{"formula": "In₃NSb₂", "sg": "No. 156", "xc": "r²SCAN", "atomic volume [Å3/atom]": 28.1}
{"formula": "Cr8MgGa", "sg": "P-1", "xc": "r²SCAN", "atomic volume [Å3/atom]": 12.1}